DFT-r2SCAN predicts that hcp Ru (11-21)[1-100] symmetric tilt grain boundary containing Ti (on a Ru site at a distance of 3.2 Å from the grain boundary plane, 1 solute atom per 0.84 nm² of boundary) (remark: this method missed its lab check) has a segregation energy relative to a substitutional site in bulk Ru (negative = favorable segregation) of -0.08 eV.